Simulation summary

Cl at the Σ9 symmetric tilt boundary with GB plane (114) and tilt axis [11̄0] in bcc Mo, one solute atom per 0.84 nm²
functional: r²SCAN
remark: this method missed its lab check
segregation energy from a substitutional site in bulk Mo (negative if bound) (most stable site): -2.60 eV